crystal & theory & result \\
\hline
Σ = 13 (134) boundary in molybdenum with an atom missing from the expanded site & LDA (SIESTA, unrelaxed, minimal basis) & specific resistance 0.6054 fΩ m² \\
W Σ7(123) GB co-doped with O (interstitial site 1) and Si (loose substitutional site) & r2SCAN meta-GGA & segregation energy per defect -1.73 eV; excess volume 1.33 Å; specific resistance 1.711 fΩ m² \\
interfacial Si hopping in Si(001)/SiO2 (model B, strain ε = +3.0%, route Si³⁺-O-Si⁴⁺, across #1, Si-O-Si = 123°) & PET-MAD (a learned potential) & formation energy relative to the atom in crystalline Si 2.91 eV; energy change in the hop 0.160 eV \\
Σ = 13 (134) boundary in copper with an atom missing from the expanded site & PET-MAD (a learned potential) & segregation energy per defect -0.0120 eV; excess volume 0.594 Å \\
amorphous Ti0.50Si0.50 contact to Si with S substituted for Si at film site 12 (neighbours: 7 Ti, sample 13) & r2SCAN meta-GGA & volume added by the dopant 1.26 Å³; energy left once the dopant is taken out -0.00058 eV; volume change left once the dopant is taken out, in size 0.73 Å³ \\
Sb substituting for Si on the film side of the interface between Si and amorphous Ti0.33Si0.67 (sample 3, site 1, 4-fold coordinated by Si) & PET-MAD (a learned potential, unrelaxed) & segregation energy from the bulk -0.463 eV \\
Ga(SH) insertion into H3Si-GeH3 & CCSD(T) at the basis limit & insertion barrier 119.96 kJ/mol; reaction energy -60.61 kJ/mol \\
Cu Σ11(113) GB + C_i (site 2) + S_Cu (loose site) in a ×4 cell & r2SCAN (our DFT code, relaxing) & segregation energy per defect -0.34 eV; boundary energy 0.0981 J/m²; excess volume 0.600 Å \\